Task: estimate the DD-r²SCAN result for the F-In pair (F$_{O}$–In$_{Hf}$) in monoclinic HfO$_{2}$ (P2$_{1}$/c, monoclinic) (O sublattice position coordinated by 3 Hf atoms, mean separation 2.08 Å, total spin magnetization 1 μB (charge state +1), 0 μB (charge state 0)) (remark: the host itself traps this carrier about as well).
Answer: transition level ε(0/+1) measured from the VBM 0.84 eV and transition level ε(0/+1) measured down from the CBM 5.75 eV

Q: What does rev-vdW-DF2 give for Ru(PF$_{3}$)$_{5}$ on Ru(0001) with 1.9 preadsorbed PF$_{3}$ per nm² (surface cell area 1.59 nm²)?
A: The sum of net atomic Bader charges over the adsorbate is -0.09 e, the work function shift upon adsorption is -0.21 eV and the ω$_{max}$ of the adsorbate (harmonic) is 901 1/cm.

Q: What does harmonic transition-state theory on optB88-vdW//rev-vdW-DF2 give for the elementary step Al(CH$_{3}$)$_{3}$(ads) + CuI(ads) → Al(CH$_{3}$)$_{3}$I(ads) + Cu(ads) on η2-CuAl(001) (Al/Cu termination, axes b < c < a) (remark: the same calculation in rev-vdW-DF2 missed its lab check on barriers; further bonds break past the saddle)?
A: The log₁₀(k$_{1}$/s⁻¹), forward step, per site with θ = 1 for each adsorbed reactant, T = 200 °C is -1.1, the log₁₀(k$_{1}$/s⁻¹), forward step, per site with θ = 1 for each adsorbed reactant, T = 300 °C is 1.0, the log₁₀(k$_{1}$/s⁻¹), forward step, per site with θ = 1 for each adsorbed reactant, T = 400 °C is 2.5 and the log10 of the reverse rate constant in s⁻¹ at 300 °C, per site at unit coverages is 6.1.

Task: estimate the DFT (PBEsol) result for rutile TiO2 with 4 Sb for Ti and 1 Ti vacancy in 16 formula units (lowest arrangement found, stress-free, space group C2/m) (remark: not checked against measurements; the rutile cell can't hold a distortion that may lower it).
Answer: calculated energy gap 1.9 eV

Q: What does LAK on r²SCAN geometries give for a Ga atom (bonded to 4 O at 1.84 to 1.89 Å) in amorphous ternary oxide containing indium and gallium in a mole ratio of 1 to 1 (non-defective cell, melt-quench realization 8) (remark: such values missed their lab check; a learned potential made the glass)?
A: The ⁷¹Ga quadrupolar coupling constant C_Q is 19.3 MHz.

Q: What does HSE06 on r²SCAN geometries give for a Ga atom (bonded to 4 O; 2.84 Å from the defect) at interstitial H (charge -1; as a hydroxyl; nearest metals Zn at 2.5 Å, Zn at 2.5 Å, Zn at 2.7 Å, Ga at 2.8 Å and In at 3.1 Å) in amorphous In-Ga-Zn-O (In:Ga:Zn = 1:1:2) (remark: such values missed their lab check; a learned potential made the glass; it may ionize in a larger cell; metals trap two of the electrons, and in HSE06 such forms are almost never as stable as charge +1; includes a lasting rearrangement of the glass)?
A: The ⁷¹Ga quadrupolar coupling constant C_Q is -22.6 MHz.

Task: estimate the rev-vdW-DF2 result for the bond scission of adsorbed Al(CH$_{3}$)$_{3}$Cl that gives Al(CH$_{3}$)$_{3}$* and Cl* on nickel (111) (remark: further bonds break past the saddle).
Answer: Al-Cl bond length in the transition state (breaking bond) 3.56 Å, TS imaginary mode frequency with a frozen slab (absolute value) 65 1/cm, net Bader charge on the adsorbate in the activated complex 0.05 e and ZPE correction to E$_{a}$,fwd -0.01 eV

Task: estimate the r²SCAN ΔSCF result for the N-Re pair (N$_{Se}$–Re$_{W}$) in 2H-WSe$_{2}$ (P6$_{3}$/mmc, hexagonal) (2H polytype, at the measured lattice, charge 0, atom: N with 2 W at 2.02 Å and 1 Re at 2.03 Å, part of the defect) (remark: such values missed their lab check).
Answer: N 1s XPS chemical shift vs. N on the Se site (q = -1) 0.58 eV, initial-state component of the N 1s XPS chemical shift, referenced to nitrogen substituting for selenium in the -1 charge state 0.63 eV and core-hole screening contribution to the N 1s binding-energy shift with respect to substitutional N_Se with charge -1 -0.05 eV